Simulation summary

## Ru2MnSn (Fm-3m), (110) surface
RPBE results
ΔE_N (RPBE): -0.69 eV
ΔE_O (RPBE): -0.23 eV
ΔE_N* − ΔE_O* (RPBE): -0.47 eV

## MoC (I41md), dilute Cu solute
DFT (LDA) results
solution energy of Cu: 3.96 eV
enthalpy of solution of Cu at saturation: 3.96 eV
misfit volume of Cu: -1.6 Å3
solution enthalpy difference (at saturation minus from the element): 0.00 eV